Computed values

* NiO in P4_2/mnm, #136: r2SCAN near-Fermi-level density of states (DOS, window half-width ≈ 0.2 eV) 1.077 states/eV per atom
* Ba4MgCdSn2 in R-3m, #166: LDA near-Fermi-level density of states (DOS, window half-width ≈ 0.2 eV) 0.250 states/eV per atom
* rock-salt YBi: PBEsol near-Fermi-level density of states (DOS, window half-width ≈ 0.2 eV) 0.153 states/eV per atom, mean magnitude of the group velocity on the Fermi surface 7.386 10⁵ m/s, G_VRH 33.73 GPa, polycrystalline Young's modulus (Hill) 85.14 GPa, second-order elastic constant C11 146.9 GPa, second-order elastic constant C12 16.08 GPa
* SbVC2 in P6_3mc, #186: r2SCAN+rVV10 near-Fermi-level density of states (DOS, window half-width ≈ 0.2 eV) 0.557 states/eV per atom
* AuCuCo2As2 in P-4m2, #115: PBEsol near-Fermi-level density of states (DOS, window half-width ≈ 0.2 eV) 0.836 states/eV per atom
* Fe in Fm-3m, #225: PBEsol (remark: doubtful) near-Fermi-level density of states (DOS, window half-width ≈ 0.2 eV) 1.603 states/eV per atom, mean magnitude of the group velocity on the Fermi surface 3.768 10⁵ m/s, G_VRH 194.1 GPa, polycrystalline Young's modulus (Hill) 483.4 GPa, second-order elastic constant C11 470.4 GPa, second-order elastic constant C12 238.8 GPa [experiment: Fe (ferrite (bcc), Im-3m): Young's modulus = 211 GPa (293 K, dynamic technique); Fe (α, Im-3m): shear modulus = 82 GPa (293 K)]
* Co5PtNi4 in P3m1: r2SCAN+rVV10 near-Fermi-level density of states (DOS, window half-width ≈ 0.2 eV) 0.894 states/eV per atom, spin polarisation near the Fermi level -69.22 %, maximum atom-resolved spin moment 1.987 μ_B
* Hf2Pd in I4/mmm, #139: LDA (remark: doubtful: the cell isn't fully relaxed) near-Fermi-level density of states (DOS, window half-width ≈ 0.2 eV) 1.564 states/eV per atom, mean magnitude of the group velocity on the Fermi surface 2.556 10⁵ m/s
* NbReS2Se2 in R3m, +3% biaxial strain in the (0001) plane: LDA (remark: doubtful: the average over energy may be far from the value at the Fermi level itself, and can even change the other way) near-Fermi-level density of states (DOS, window half-width ≈ 0.2 eV) 0.655 states/eV per atom
* LiGaSSe in P3m1, +2% biaxial strain in the (0001) plane: LDA (VWN) near-Fermi-level density of states (DOS, window half-width ≈ 0.2 eV) 0.180 states/eV per atom
* Hf3Pd in P6_3/mmc, #194, under 5 GPa: PBE near-Fermi-level density of states (DOS, window half-width ≈ 0.2 eV) 1.050 states/eV per atom
* Ti2Ga in P63/mmc: LAK near-Fermi-level density of states (DOS, window half-width ≈ 0.2 eV) 1.017 states/eV per atom
* anti-CdI2-type W2C: optB88-vdW near-Fermi-level density of states (DOS, window half-width ≈ 0.2 eV) 0.490 states/eV per atom, mean magnitude of the group velocity on the Fermi surface 6.627 10⁵ m/s
* Ta2NbMoP4 in P3m1, #156, (0001) in-plane biaxial strain of +3%: r2SCAN near-Fermi-level density of states (DOS, window half-width ≈ 0.2 eV) 0.270 states/eV per atom, energy difference ΔE with respect to the unstrained lattice 25.46 meV per atom, average in-plane stress (tensile positive) 8.597 GPa
* LiCaAgAl in F-43m, #216: revTPSS near-Fermi-level density of states (DOS, window half-width ≈ 0.2 eV) 0.549 states/eV per atom, mean magnitude of the group velocity on the Fermi surface 4.759 10⁵ m/s
* AuBi4 in Ccce, #68: PBE (remark: doubtful) near-Fermi-level density of states (DOS, window half-width ≈ 0.2 eV) 0.375 states/eV per atom